First-principles data

formula, case, functional, remark, onset energy of the oxygen K-edge NEXAFS spectrum at the 0.25 Mb level [eV], center of mass of the O K-edge XAS spectrum between 528 and 548 eV [eV], O K-edge NEXAFS peak position (1st of 3) [eV], O K-edge XAS peak position (peak 2 of 3) [eV], O K-edge absorption peak energy (3rd of 3 peaks) [eV]
amorphous InGaZnO4, "O atom (neighbours Zn at 1.94 Å (which has 4 O), Zn at 1.95 Å (4 O), In at 2.11 Å (5 O), Zn at 2.33 Å (5 O)), defect-free, quenched sample 1, 1 eV broadening, energy scale calibrated to ZnO's measured peak", r²SCAN with half a core hole, such values missed their lab check; a learned potential made the glass, 531.70, 538.44, 535.0, 542.5, 545.8